When the scandium telluride ScTe<sub>3</sub> (Cmcm) is calculated with r²SCAN+rVV10, the bandwidth of hyperbolic dispersion is 1.35 eV and the mean imaginary dielectric constant ε₂ due to interband transitions at wavelengths of 800 to 2500 nm is 18.
We ran DFT-r2SCAN on IrCu<sub>5</sub>Al<sub>6</sub> intermetallic (Immm) and found that its bandwidth of hyperbolic dispersion is 0.00 eV and its mean imaginary dielectric constant ε₂ due to interband transitions at wavelengths of 800 to 2500 nm is 36.
When the bismuth scandium nitride BiSc<sub>4</sub>N<sub>3</sub> (P6<sub>3</sub>/mmc) is calculated with DFT-r2SCAN, the bandwidth of hyperbolic dispersion is 0.00 eV and the mean imaginary dielectric constant ε₂ due to interband transitions at wavelengths of 800 to 2500 nm is 31.
We ran DFT-r2SCAN on VW<sub>2</sub>Mo intermetallic (Immm) and found that its bandwidth of hyperbolic dispersion is 0.00 eV and its mean imaginary dielectric constant ε₂ due to interband transitions at wavelengths of 800 to 2500 nm is 35.
We ran DFT-r2SCAN on MgZr<sub>2</sub>Ga<sub>2</sub> intermetallic (P4/mbm) and found that its bandwidth of hyperbolic dispersion is 0.00 eV and its mean imaginary dielectric constant ε₂ due to interband transitions at wavelengths of 800 to 2500 nm is 36.
When ScMg<sub>2</sub>Rh<sub>3</sub> intermetallic (P-3m1) is calculated with DFT-r2SCAN, the bandwidth of hyperbolic dispersion is 0.00 eV and the mean imaginary dielectric constant ε₂ due to interband transitions at wavelengths of 800 to 2500 nm is 24.
We ran DFT-r2SCAN on Ca2MgAg3Al4 (P-4m2) and found that its bandwidth of hyperbolic dispersion is 0.00 eV and its mean imaginary dielectric constant ε₂ due to interband transitions at wavelengths of 800 to 2500 nm is 24.
When CaAgGa<sub>6</sub> intermetallic (P4/mmm) is calculated with DFT-r2SCAN, the bandwidth of hyperbolic dispersion is 0.00 eV and the mean imaginary dielectric constant ε₂ due to interband transitions at wavelengths of 800 to 2500 nm is 36.
When the strontium silver silicide SrAg<sub>2</sub>Si<sub>2</sub> (P4/nmm) is calculated with DFT-r2SCAN, the bandwidth of hyperbolic dispersion is 0.00 eV and the mean imaginary dielectric constant ε₂ due to interband transitions at wavelengths of 800 to 2500 nm is 26.
We ran DFT-r2SCAN on Ca<sub>3</sub>IrGa<sub>3</sub> intermetallic (C2/m) and found that its bandwidth of hyperbolic dispersion is 0.00 eV and its mean imaginary dielectric constant ε₂ due to interband transitions at wavelengths of 800 to 2500 nm is 26.
We ran DFT-r2SCAN on TaWMo2 (Imm2) and found that its bandwidth of hyperbolic dispersion is 0.00 eV and its mean imaginary dielectric constant ε₂ due to interband transitions at wavelengths of 800 to 2500 nm is 34.
We ran DFT-r2SCAN on LaMgRhIn<sub>3</sub> intermetallic (Pmma) and found that its bandwidth of hyperbolic dispersion is 0.00 eV and its mean imaginary dielectric constant ε₂ due to interband transitions at wavelengths of 800 to 2500 nm is 25.